First-principles data

Formula & System & Method & Remark & Excess stress per face along the cell's 7.14 Å edge (positive if tensile) [N/m] & Excess stress per face perpendicular to the cell's 7.14 Å edge (positive if tensile) [N/m] & Magnitude of the shear excess stress per face along the cell's 7.14 Å edge [N/m] \\
\hline
vacuum-separated Hf₀.₅Zr₀.₅O₂ (111) slab containing 4 cation planes and constructed from the non-centrosymmetric orthorhombic structure (space group Pca2_1) & polar axis c, Hf and Zr in alternate planes, bare & r2SCAN+rVV10 & not checked against measurements; includes the effect of the field from its faces' net charge & 3.32 & 3.10 & 0.29 \\